Formula & System & Method & Remark & ω_harm [cm⁻¹] \\
\hline
α-cristobalite SiO2(101) with a single-silanol density of 4.9 nm⁻² & band of the Si-O stretch of OH bonded to Si (mixed with the motion of the slab's own bonds; one mode per cell) at the reacting site before the step O-HfCl3* + H2O → O-HfCl2(OH)* + HCl (earlier: HfCl4 binds at O-H and loses Cl as HCl), A_cell = 1.6 nm² & rev-vdW-DF2 & such values missed their lab check in r2SCAN+rVV10 & 902 \\
hydrogen-covered 2×1 silicon (001) surface & band of the Ge-H stretch of GeH2 bonded to two Si (the lower in wavenumber of 2 such; one mode per cell) at the reacting site before the step H* + H* → H2(g) (with both atoms from the first of two neighbouring top atoms that aren't dimerised (SiH-H and GeH-H); each site atom also has an outer H), A_cell = 2.4 nm² & rev-vdW-DF2 & - & 1999 \\